With PBEsol, we obtain for cadmium silver bismuth antimonide (Cd4Ag4Bi3Sb) (I4mm) (lattice fixed to that of Mg4Ag4Bi3Sb) a C33 of 111.2 GPa, a C44 of 3.81 GPa, a Poisson's ratio from the Hill-averaged bulk and shear moduli of 0.441, a polycrystalline longitudinal sound velocity of 2.902 km/s, a S-wave velocity of the polycrystalline material of 0.947 km/s and a Debye temperature (elastic) of 113.2 K.
With PET-MAD-S 1.6 (machine-learned potential), we obtain for intermetallic Ta7Co6 (R-3m) (uniaxial strain ∥ [0001]: +3%) a volume of 14.3 Å^3/atom.
Calculations on iron selenide (Fe3Se) (Cmcm) with optB88-vdW yield a total magnetic moment per atom of 1.95 μB per atom.
Calculations on barium cobalt gold nitride (Ba2CoAuN) (P4/mmm) (biaxial ε∥ = +1%, (001) plane) with LDA yield an average DOS within approximately ±0.2 eV of the Fermi level of 0.492 states/eV per atom.
With r2SCAN, we obtain for intermetallic Pt3AuSn8 (R-3) (P = 4.5 GPa) a dilatation ΔV/V of -4.322 %.
Calculations on C6H8Bi8S8 (C2/m) (P = 3 GPa) with rVV10 yield a density of 6.052 g/cm^3, an average nearest-neighbour interatomic distance of 1.746 angstrom and an average distance from the Bi site to its first coordination shell of 2.251 angstrom.
Calculations on C20H20AsF6O4S12 (P-1) (P = 1 GPa) with r2SCAN+D3(BJ) yield a frequency of the lowest Γ-point optical mode (negative values denote imaginary frequencies) of 40.56 cm^-1.
With r2SCAN, we obtain for Pb3Be3S2Se4 (Cm) (-1.5% uniaxial strain along [010]) a hole effective mass mh* harmonically averaged over directions of 0.604 m_0, a median optical transition energy E_med of 4.830 eV, a strain energy of 1.290 meV atom⁻¹ and a stress along the uniaxial loading direction (positive for tension) of -1.077 GPa.
Calculations on indium tin sulfide (In4SnS4) (Pa-3) (lattice fixed to that of In4SnSe4) with HSE06 yield a calculated lowest direct band-gap energy E_dir of 1.787 eV and a hole effective mass mh* harmonically averaged over directions of 0.542 m_0.
With AM05, we obtain for Al3As3InSb (P3m1) a volume of 26.0 Å^3/atom.
With PBEsol, we obtain for Tl2BaPtO4 (I-4m2) a volume of 17.2 Å^3/atom.
Calculations on YbFe2Ge2 (I4/mmm) (spins ferromagnetic) with BLYP (remark: doubtful: it includes the strain energy of another functional's geometry) yield a formation energy per atom of -0.30 eV atom⁻¹.
Calculations on NiTe (I4/m) with r2SCAN yield an average DOS within approximately ±0.2 eV of the Fermi level of 0.644 states/eV per atom, an arithmetic mean of the Voigt and Reuss shear moduli of 26.87 GPa, a polycrystalline Young's modulus (Hill) of 72.66 GPa, a C11 of 94.33 GPa, a C12 of 69.43 GPa and a C13 of 63.41 GPa.
Calculations on Ge5SiSn6 (P3m1) with vdW-DF-cx yield an average DOS within approximately ±0.4 eV of the Fermi level of 0.188 states/eV per atom.
Calculations on CSi (P3m1) with M11-L yield a calculated lowest direct band-gap energy E_dir of 3.593 eV. In experiments on CSi (3C, F-43m), the smallest direct gap is 6.0 eV (298 K).
With PBEsol, we obtain for Ag2PbSiSe2Te2 (C2) a volume of 27.1 Å^3/atom.